First-principles data

Task: estimate the ωB97X-D3(BJ) result for the reactant complex of the gas-phase ligand exchange MoHCp(CO)3 + AlCl3 → MoCpCl(CO)3 + AlHCl2 (singlet).
Answer: Mo-H distance (bond that the reaction breaks) 1.74 Å, Mo-H Mayer bond order (bond that the reaction breaks) 0.58, Al-Cl distance (bond that the reaction breaks) 2.11 Å, Al-Cl Mayer bond order (bond that the reaction breaks) 1.10, Mo-Cl distance (bond that the reaction forms) 3.96 Å and Mo-Cl Mayer bond order (bond that the reaction forms) 0.02

Task: estimate the ωB97X-D3(BJ) result for the gas-phase protolysis MoH2Cp2 + CH3CH2OH → MoH(CH3CH2O)Cp2 + H2.
Answer: Mo-H distance (reacting bond in the first reactant) 1.67 Å, Mo-H Mayer bond order (reacting bond in the first reactant) 0.84, Hirshfeld charge on the Mo in the first reactant 0.35 e, H-O distance (reacting bond in the second reactant) 0.96 Å and H-O Mayer bond order (reacting bond in the second reactant) 0.98